Crystal	System	Theory	Remark	C 1s binding energy (referenced to the Fermi level, calibrated to one measured line) [eV]
bare RuAl(110)	C atom (bonded to H and 2 C, and to Ru of the surface; one of 4 alike) of intact adsorbed MgCp2, coverage 1.00 per nm²	PBEsol ΔSCF on r2SCAN+rVV10 geometries	its lab check passed, but had no case like this; partly dissociated, with a bond stretched by over 18%; at best metastable, as a reacted form is lower	284.07